Computed values

1. amorphous gallium-zinc oxide (5:1 Ga:Zn), O atom (bonded to 3 Ga; 3.88 Å from the defect) at an O vacancy holding one H (charge +1; as H on metal; the missing O was bonded to 2 Ga and 1 Zn; nearest metals Ga at 1.8 Å, Ga at 2.2 Å, Zn at 2.4 Å, Ga at 2.9 Å and Ga at 3.1 Å): HSE06 on r2SCAN geometries (remark: such values missed their lab check; a learned potential made the glass) quadrupole coupling C_Q of ¹⁷O 6.24 MHz